Simulation summary

reaction Ru(dmpd)2* → Ru(CH3C(CH)CHC(CH2)CH3)(dmpd)* + H* on Ru(0001) precovered with 1.3 dmpd per nm², 1.59 nm² cell, dmpd: 2,4-dimethylpentadienyl
functional: harmonic transition-state theory on rev-vdW-DF2
remark: this method missed its lab check on clean surfaces' barriers; any barrier to entering the layer is left out; may be too fast, as any rise to the separated fragments isn't counted
log10 of the reaction probability per collision from the gas (300 °C, if the layer doesn't block it): 0.0

the reaction HCOOH* → COOH* + H* on Mo(110) precovered with 1.7 (CH3)3CN per nm², 1.75 nm² cell
functional: harmonic transition-state theory on optB88-vdW//rev-vdW-DF2
remark: the same calculation in rev-vdW-DF2 missed its lab check on clean surfaces' barriers; any barrier to entering the layer is left out
log10 of the reaction probability per collision from the gas (300 °C, if the layer doesn't block it): 0.0